Crystal, Symmetry, System, Functional, DOS within ~0.4 eV of E_F [states/eV per atom]
Zr2PdSb3, P-4m2, "neutral Zr-on-Sb antisite (5-fold site), 24-atom cell", r2SCAN-L, 0.613
Ba2Pd4CuSn3, P-4m2, "Cs substituting for Ba, 1 in 8", HISS, 0.444
WAl4, Cm, "Zr substituting for W (11-fold site), 1 in 9", HSE06, 0.204
Ta2Pd4Ag2Hg, "Cm, #8", -, r2SCAN, 0.487
L13 Pt3Cu, -, "neutral antisite Pt on the Cu sublattice, simulation box of 32 atoms", r2SCAN, 0.953
Ca2N, "R-3m, #166", "neutral vacancy on the N sublattice, simulation box of 36 atoms", PBEsol, 0.363
GaSn2Sb, "I-42d, #122", -, rev-vdW-DF2, 0.099
YSc2Hf3N6, "C2/m, #12", -, TM, 0.237